1. Ga2ZnTi (P4/mmm), magnesium at the zinc position, 1 in every 8 substituted: PBE average DOS within approximately ±0.4 eV of the Fermi level 0.346 states/eV per atom
2. MnHfFe4O8 (F-43m): PBE (remark: not the ground state) average DOS within approximately ±0.4 eV of the Fermi level 0.759 states/eV per atom, spin polarization near the Fermi level -39.19 %, maximum spin magnetic moment on a single atom 4.068 μ_B
3. WNbSi4 (Cmmm), neutral niobium-on-tungsten antisite, 36 atoms per supercell: r2SCAN average DOS within approximately ±0.4 eV of the Fermi level 0.253 states/eV per atom
4. NbSi3C4 (P3m1), phosphorus at the carbon position (site 2 of 4), 1 in every 16 substituted: PBEsol average DOS within approximately ±0.4 eV of the Fermi level 0.296 states/eV per atom
5. Zn5Sr (P6/mmm): PBE average DOS within approximately ±0.4 eV of the Fermi level 0.357 states/eV per atom
6. SnAlCu3Ag3 (Pm): PBE average DOS within approximately ±0.4 eV of the Fermi level 0.288 states/eV per atom
7. tetragonal Al3Zr, gallium at the aluminum position (site 2 of 3), doped with 16.7% gallium: PBEsol average DOS within approximately ±0.4 eV of the Fermi level 0.269 states/eV per atom
8. Ti2NbTa2C5 (Cm), neutral Ti-on-Ta antisite (site 1 of 2), 30-atom cell: r2SCAN average DOS within approximately ±0.4 eV of the Fermi level 0.293 states/eV per atom
9. α-Ti (P63/mmc): r2SCAN+rVV10 average DOS within approximately ±0.4 eV of the Fermi level 1.070 states/eV per atom
10. WMn2Sn (Fm-3m): LDA average DOS within approximately ±0.4 eV of the Fermi level 0.607 states/eV per atom
11. Ge2SbAuTe5 (P3m1): r2SCAN average DOS within approximately ±0.4 eV of the Fermi level 0.495 states/eV per atom
12. Si5C4Ge (Cm), phosphorus at the silicon position (site 3 of 5), 1 in every 15 substituted: PBEsol average DOS within approximately ±0.4 eV of the Fermi level 0.134 states/eV per atom